Simulation summary

Within DFT-PBEsol, a (0 1 0) slab of cobaltite (cobalt arsenide sulfide) (11.0 Å slab) is found to have a CBM depth below vacuum of 4.7 eV. Within DFT-PBEsol, a Zn2SeTe(0 1 0) slab in Cm (4.1 Å slab) is found to have a CBM depth below vacuum of 3.1 eV. Within optB86b-vdW, a (10-10) slab of indium bismuth selenide (InBiSe2) in R-3m (11.0 Å slab) is found to have a CBM depth below vacuum of 4.2 eV. Within HSEsol, a (0 1 0) slab of tin tantalum niobium oxide (SnTaNbO6) in Cm (7.7 Å slab) is found to have a CBM depth below vacuum of 3.2 eV. Within hybrid DFT (HSE06), a scheelite-type scandium orthovanadate(0 0 1) slab (13.2 Å slab) is found to have a CBM depth below vacuum of 4.8 eV. The (11-20) surface of anti-CdCl2-type Cs2O in R-3m (8.3 Å film) was studied in DFT-PBEsol, where its CBM depth below vacuum equals 1.3 eV. Experimentally, Cs2O (R-3m) has an electron affinity of 0.6 eV. Within DFT (r2SCAN), the (010) surface of BeGeN2 in Pna21 (11.8 Å film) is found to have a CBM depth below vacuum of 3.3 eV. An atomically thin sheet of hafnium zirconium titanium selenide (Hf3ZrTiSe10) in Cm (1 monolayer) was studied in HSE06+D3, where its CBM depth below vacuum equals 5.0 eV.